Crystal; Symmetry; Method; Result
LaCo2PaO6; #148; r2SCAN+U shifted to the HSE06 gap; "refractive index at 589 nm (across c) 2.04; refractive index at 589 nm (along c) 1.99"
BaMgZn2Br8; P-3; r2SCAN+rVV10 shifted to the HSE06 gap; "refractive index at 589 nm (across c) 1.96; refractive index at 589 nm (along c) 1.94"
Ba2MnInS5; #36; r2SCAN+rVV10 shifted to the HSE06 gap; "refractive index at 589 nm (along a) 1.92; refractive index at 589 nm (along b) 2.58; refractive index at 589 nm (along c) 2.47"
NaCmNb4O12; #139; r2SCAN shifted to the HSE06 gap; "refractive index at 589 nm (across c) 2.33; refractive index at 589 nm (along c) 2.34"